Calculated properties

Q: What does HSE06 give for monoclinic Ca5S3Cl4 (#12)?
A: The calculated minimum direct band gap is 4.51 eV.

Q: What does HSE06 give for Cs3BiCl6 (P21/c)?
A: The calculated minimum direct band gap is 5.10 eV.

Task: estimate the HSE06 result for trigonal yttrium silver telluride (YAgTe2) (#156).
Answer: calculated minimum direct band gap 2.41 eV

Task: estimate the HSE06 result for orthorhombic potassium aluminum oxide (K5AlO4) (#23).
Answer: calculated minimum direct band gap 3.38 eV

Q: What does HSE06 give for triclinic cesium bismuth fluoride (Cs2BiF5) (#2)?
A: The calculated minimum direct band gap is 6.56 eV.

Task: estimate the HSE06 result for defect chalcopyrite Al2CdS4 (#82).
Answer: calculated minimum direct band gap 4.00 eV
In the lab, Al2CdS4 (I-4) shows a band gap of 4.2 eV (tetragonal, approximate).

Q: What does HSE06 give for tetragonal GeS2 (#122)?
A: The calculated minimum direct band gap is 3.83 eV.

Task: estimate the HSE06 result for monoclinic mercury cadmium chloride (HgCd2Cl6) (#12).
Answer: calculated minimum direct band gap 4.11 eV

Q: What does HSE06 give for LiB4O2N3 (Fmm2)?
A: The calculated minimum direct band gap is 2.39 eV.

Task: estimate the r2SCAN+U result for Sr6Ni4Ga2O17 (Cc) (no spin).
Answer: calculated minimum direct band gap 1.29 eV

Task: estimate the HSE06+D3 result for rhombohedral magnesium beryllium nitride (MgBe2N2) (#166).
Answer: calculated minimum direct band gap 3.47 eV and mass density 2.65 g/cc

Task: estimate the r2SCAN+D4 result for Cu3TaTe4 (P-43m).
Answer: calculated minimum direct band gap 1.77 eV

Task: estimate the HSE06+D3 result for aluminum antimonide (AlSb).
Answer: calculated minimum direct band gap 2.61 eV, mass density 4.38 g/cc and E_compound − E_competing phases -179 meV atom⁻¹
In the lab, AlSb (F-43m) shows a smallest direct gap of 2.3 eV (300 K) and a density of 4.22 g/cm³ (zincblende).

Task: estimate the HSE06 result for Ge3O5F2 (Immm).
Answer: calculated minimum direct band gap 4.13 eV

Q: What does r2SCAN give for monoclinic platinum rhodium fluoride (PtRhF5) (#15)?
A: The calculated minimum direct band gap is 1.46 eV.

Q: What does HSE06+D3 give for monoclinic HgS2O7 (#15)?
A: The calculated minimum direct band gap is 4.04 eV, the mass density is 4.28 g/cc and the E_compound − E_competing phases is 73 meV atom⁻¹.

Q: What does HSE06 give for trigonal cesium calcium magnesium chloride (Cs2CaMgCl6) (#164)?
A: The calculated minimum direct band gap is 6.65 eV.

Task: estimate the r2SCAN result for monoclinic ScBaKGe2O7 (#9).
Answer: calculated minimum direct band gap 4.60 eV

Task: estimate the HSE06 result for Ca3Be2As2S2 (R-3m).
Answer: calculated minimum direct band gap 2.79 eV

Q: What does HSE06 give for zircon-type LuPO4 (#141)?
A: The calculated minimum direct band gap is 8.03 eV.
Experiment gives it a band gap of 8.27 eV (approximate value).

Q: What does HSE06 give for BaHF (F-43m)?
A: The calculated minimum direct band gap is 4.99 eV.

Task: estimate the HSE06 result for orthorhombic Mg2AlO5B (#55).
Answer: calculated minimum direct band gap 7.30 eV

Q: What does r2SCAN give for orthorhombic hafnium tin oxide (HfSnO4) (#30)?
A: The calculated minimum direct band gap is 3.74 eV.

Task: estimate the r2SCAN+rVV10 result for KLi5O3 (P4/nmm).
Answer: calculated minimum direct band gap 3.95 eV